Calculated properties

- PbO, sheet, +2% uniaxial strain along a shortest lattice vector, other dimensions held: rev-vdW-DF2 strain energy 2.329 meV/atom, uniaxial stress (tension positive) 1.051 N/m
- PtNiCu2 (C2/m), +3% biaxial strain in the (010) plane, other dimensions held: DFT-PBE (remark: doubtful) strain energy 27.17 meV/atom